Zn-Mo codoped zincblende GaN with 37.5% and 12.5% of the cations replaced, respectively, stress-free, one quasi-random Ga24Zn18Mo6N48 cell; r2SCAN+rVV10; effective coordination number of N: 3.7; mean bond length of N: 1.951 Å
Ca/Nb co-substituted GaN in the layered hexagonal phase, kept flat, with cation-site fractions of 16.7% and 8.33%, respectively, stress-free, one quasi-random Ga36Ca8Nb4N48 cell; r2SCAN+rVV10; effective coordination number of N: 3.7; mean bond length of N: 2.007 Å